First-principles data

When Zr4CoCu (P4/mcc) is calculated with r²SCAN, the hydrostatic bulk modulus is 110 GPa. We ran r²SCAN on La4PtCu3 (Pmm2) and found that its hydrostatic bulk modulus is 57.4 GPa.